Compound; Space group; Case; measured; Functional; Remark; Result
theta-alumina; -; under biaxial strain of +2% in the (001) plane; "unstrained Al2O3 (R-3c): electronic permittivity = 3.1 (single crystal, 300 K); unstrained Al2O3 (ruby, R-3c): refractive index = 1.77 (ruby)"; r2SCAN; -; "lowest optical phonon at the zone centre (negative if imaginary) 196.6 cm⁻¹; mean electronic relative permittivity 2.985; long-wavelength refractive index (mean over directions) 1.728"
Nb2Ni4Al3Ge3; #139; at 20 GPa; -; r2SCAN; -; lowest optical phonon at the zone centre (negative if imaginary) 113.7 cm⁻¹
Cd6Te5Se; Cm; -; -; PBEsol; -; lowest optical phonon at the zone centre (negative if imaginary) 25.61 cm⁻¹
Cu2SiO3; Cmc21; -; -; PET-OMAD-S (machine-learned potential); doubtful; lowest optical phonon at the zone centre (negative if imaginary) 30.61 cm⁻¹